{"compound": "Y-Cr-Co-Al compound Y2CrCo2Al", "space_group": "No. 12", "method": "PBEsol", "mean distance from Cr to its 12 nearest neighbours [Å]": 2.802, "mean distance from Co to its 12 nearest neighbours [Å]": 2.796}